| crystal | space group | functional | near-EF spin polarization [%] | max. atomic spin moment ms [Bohr magnetons] |
|---|---|---|---|---|
| Fe3PtB4 | Pm, no. 6 | PBEsol | -61.86 | 1.355 |